First-principles data

Calculations on Ir3TaY2 (P6_3/mmc, No. 194) with r2SCAN meta-GGA yield a ρλ product along the least favorable axis of 16.6 ×10⁻¹⁶ Ω m². With r2SCAN meta-GGA, we obtain for CCeCr2Si2 (P4/mmm, No. 123) a ρλ product along the least favorable axis of 21.2 ×10⁻¹⁶ Ω m² and a spin polarisation of the current of 15 %. Calculations on ZrFeP (P-62m) with r2SCAN meta-GGA yield a ρλ product along the least favorable axis of 68.3 ×10⁻¹⁶ Ω m². Calculations on Ti2CuAu2 (C2/m) with r2SCAN meta-GGA yield a ρλ product along the least favorable axis of 35.2 ×10⁻¹⁶ Ω m².